harmonic transition-state theory on optB88-vdW//rev-vdW-DF2 gives Zr(CH3CH(CH2)CH3)F3* ⟶ ZrF3* + CH3CH(CH2)CH3* over the Al termination of D023-type ZrAl3(110) (remark: the same calculation in rev-vdW-DF2 missed its lab check on barriers) a log10 of the forward rate coefficient in s⁻¹ at 200 °C of 0.4, a log10 of the forward rate coefficient in s⁻¹ at 300 °C of 2.6, a log10 of the forward rate coefficient in s⁻¹ at 400 °C of 4.2 and a lg(k_rev/s⁻¹) at 300 °C, site-normalised, unit coverages of 5.5.
DFT (r2SCAN) gives P on Si's site next to a vacancy of O in ZrSiO4 in I41/amd (charge -3) (remark: such values missed their lab check) an initial-state O 1s core-level binding-energy shift relative to the perfect crystal (single atom 3.4 Å from the defect center, lower value of the 2 inequivalent sites at that distance) of -1.00 eV, an initial-state O 1s core-level binding energy shift relative to the pristine crystal for an atom 3.4 Å from the defect center (higher value of 2 inequivalent site types at that distance) of -0.90 eV, an initial-state O 1s core-level shift ΔEB with respect to the perfect crystal for the atom at 3.5 Å from the defect centre of -0.88 eV, an initial-state O 1s core-level shift ΔEB with respect to the perfect crystal for the atom at 3.8 Å from the defect centre of -0.76 eV, an initial-state O 1s core-level shift ΔEB with respect to the perfect crystal for the atom at 3.9 Å from the defect centre of -0.83 eV and an initial-state O 1s core-level shift ΔEB with respect to the perfect crystal for the atom at 4.2 Å from the defect centre of -1.05 eV.
harmonic transition-state theory on rev-vdW-DF2 gives SiFN(CH3)2(a) → N(CH3)2(a) + SiF(a), CoSi2(110), Co/Si termination (remark: this method missed its lab check on barriers) a lg(k_rev/s⁻¹) at 300 °C, site-normalised, unit coverages of 3.6.
DFT (r2SCAN) predicts that a Zn atom (neighbours O at 1.91, 1.94 and 2.03 Å; H at 1.65 Å; nearest metal Zn at 2.86 Å; 1.65 Å from the defect) at interstitial H (charge -1; as H on metal; nearest metals Zn at 1.7 Å, Zn at 1.7 Å, Zn at 2.1 Å, Zn at 2.6 Å and In at 3.1 Å) in a-In-Zn-O (cation ratio In:Zn = 1:5) (remark: not checked against measurements; a learned potential made the glass; usually not the lowest form at this charge; without the cell's charged background, about 0.2 eV higher per unit of positive charge; with the core hole its sign may differ) has a Zn 1s XPS binding energy shift (initial-state approximation) referenced to the mean of all Zn sites in the defect-free film of 0.24 eV and an initial-state contribution to the Zn 1s binding energy shift, referenced to the same atom with no defect present of 0.26 eV.
harmonic transition-state theory on rev-vdW-DF2 predicts that the reaction IrCp(CO)2* → Ir(cyclo[CCHCHCHCH])(CO)2* + H* on Ir(111) precovered with 3.7 NH per nm² (1.61 nm² cell) (remark: this method missed its lab check on clean surfaces' barriers; an adsorbate's ring lies on the surface, and has nearly left its metal; the layer has a lower arrangement that the search missed; the layer rearranges into a higher form than its reference, and a lower one may exist; the search may have missed a lower arrangement of the layer; may be too fast, as any rise to the separated fragments isn't counted) has a log10 of the forward rate coefficient in s⁻¹ at 200 °C of 5.2, a log10 of the forward rate coefficient in s⁻¹ at 300 °C of 6.6 and a log10 of the forward rate coefficient in s⁻¹ at 400 °C of 7.6.
finite-field PBEsol predicts that those unreacted O-H bonds that were held in place (3 per cell) around the step O-H* + SiMe3(NMe2) → O-SiMe3* + HNMe2 on hydroxylated m-HfO2(-111) surface (OH coverage: 2.3 nm⁻² terminal, 2.3 nm⁻² bridging) (1.3 nm² cell) (remark: not checked against measurements; the product may have lower forms; each bond is taken as a local mode) has a combined infrared band strength of their stretches following the step, for polarisation normal to the surface of 41 km/mol.
r2SCAN+rVV10 gives the reaction Sn* + 4 F* + CF3COOH(g) → Sn vacancy + SnF3(CF3COO)(g) + HF(g) at a top Sn atom (originally bonded to 5 O and 1 F) on fluorinated (110)-oriented rutile SnO2 with a surface fluorine concentration of 9.3 atoms nm⁻² (1.29 nm² cell) (remark: this method missed its lab check on which materials etch; sensitive to the slab's thickness) a ΔE_rxn per atom removed (overall reaction) of 5.87 eV.
DFT (r2SCAN) predicts that bulk diffusion of In in Ru (remark: this method missed its lab check) has a diffusion activation energy Q, including any defect formation of 4.77 eV.
HSE06 ΔSCF on r2SCAN+rVV10 geometries gives a Zr atom (in Cl2Zr; bonded to 2 Cl, and to 2 O of the surface) of the adsorbed product of the step O-H* + O-ZrCl3* → (O)2ZrCl2* + HCl (earlier: ZrCl4 binds at O-H and loses Cl as HCl) on α-cristobalite SiO2(101) with 4.9 single silanols per nm² (coverage 0.61 per nm²) (remark: not checked against measurements; the product may have lower forms; less sure for a transition metal in a compound) a Zr 3d5/2 binding energy shift relative to Zr bonded to 4 Cl in gas-phase ZrCl4 of -0.79 eV.
transition-state theory on HSE06-D3(BJ)//r2SCAN+rVV10 gives the etch step (*Si)GeF3 + HF(g) + H2O(g) → *SiH + GeF4(g) + H2O(g) (HF breaking the last Ge-Si back bond, with H2O as the proton's relay; once the site has reacted with 2 HF) on (100)-oriented Si0.5Ge0.5 with a 2×1 surface whose dimer atoms each carry one H (at the Ge that starts bonded to F at 1.73, F at 1.75, F at 1.75 and Si at 2.39 Å, whose 2.39 Å bond breaks, 1.22 nm² cell) (remark: r2SCAN+rVV10 missed its lab check on barriers; a lower path may exist; one random arrangement of the alloy) a log10 of the rate constant in s⁻¹ for passage from the adsorbed state through the TS at 25 °C of -30.1, a log10 of the rate constant in s⁻¹ for passage from the adsorbed state through the TS at 250 °C of -12.6 and a log10 of the rate constant in s⁻¹ for passage from the adsorbed state through the TS at 600 °C of -3.3.
PBEsol on r2SCAN geometries gives W in solid solution in orthorhombic iridium monosilicide in Pnma (rich limits set by the pure elements or spontaneous vacancies, ignoring other compounds) (remark: the same calculation in r2SCAN missed its lab check; this route is in doubt) an activation energy for Ir-vacancy-mediated diffusion at equilibrium under Ir-rich conditions, referenced to the most stable site of 5.48 eV and an equilibrium activation energy Q for diffusion via Ir vacancies in the Si-rich limit, measured from its lowest-energy site of 3.57 eV.
binary-encounter-Bethe (BEB) theory on G0W0 levels//ωB97X-D3(BJ) predicts that gaseous Zr(tBu)(OMe)3 (name: (tert-butyl)trimethoxozirconium) (remark: not checked against measurements) has a kiz (Maxwellian, Te = 2 eV) of 1e-15 m³/s, a kiz (Maxwellian, Te = 3 eV) of 7.3e-15 m³/s, a kiz (Maxwellian, Te = 5 eV) of 4.4e-14 m³/s and a kiz (Maxwellian, Te = 10 eV) of 2.2e-13 m³/s.